First-principles data

ordered AlP0.5Sb0.5 (space group No. 160), under biaxial strain of -1.6% in the (0001) plane | PET-MAD-S 1.6 (machine-learned potential) | lowest Γ-point phonon frequency excluding acoustic modes (imaginary reported as negative) 74.90 cm-1
Hf3S4Se2 (space group No. 164) | rev-vdW-DF2 | lowest Γ-point phonon frequency excluding acoustic modes (imaginary reported as negative) -25.86 cm-1
hexagonal Na3P (space group P63/mmc) | PBE | lowest Γ-point phonon frequency excluding acoustic modes (imaginary reported as negative) 73.83 cm-1
AsAlNSb (space group P3m1), on the lattice of InAlNSb | PET-OMAD-S (machine-learned potential) | lowest Γ-point phonon frequency excluding acoustic modes (imaginary reported as negative) -173.4 cm-1
V4C3Si (space group No. 194) | r2SCAN | lowest Γ-point phonon frequency excluding acoustic modes (imaginary reported as negative) 77.03 cm-1
BaPbZr2O6 (space group No. 38) | MACE-MPA-0+D3(BJ) (machine-learned potential) | lowest Γ-point phonon frequency excluding acoustic modes (imaginary reported as negative) 40.22 cm-1
GaAlO3 (space group No. 148), under biaxial strain of -0.8% in the (0001) plane | PBE | lowest Γ-point phonon frequency excluding acoustic modes (imaginary reported as negative) 169.7 cm-1
MgSnN2 (space group R3m) | PBEsol | lowest Γ-point phonon frequency excluding acoustic modes (imaginary reported as negative) 119.9 cm-1
wurtzite magnesium oxide | PBE+D3(BJ) | lowest Γ-point phonon frequency excluding acoustic modes (imaginary reported as negative) 189.8 cm-1
PbSnP2 (space group No. 160) | PBE+D3(BJ) | lowest Γ-point phonon frequency excluding acoustic modes (imaginary reported as negative) 34.86 cm-1
AgInCl4 (space group No. 12) | LDA | lowest Γ-point phonon frequency excluding acoustic modes (imaginary reported as negative) 40.73 cm-1
BaIn2 (space group P4/nmm), -4.5% uniaxial strain along [110] | RPBE | lowest Γ-point phonon frequency excluding acoustic modes (imaginary reported as negative) 44.80 cm-1